cubic SrCaAlTaO$_6$ (F$\bar{4}$3m) by GGA-PBEsol (remark: doubtful) -> directionally averaged hole effective mass (harmonic mean) 1.108 m_0
Rb2AgSb (Cmcm) by HSE06@PBE -> computed band gap 1.8 eV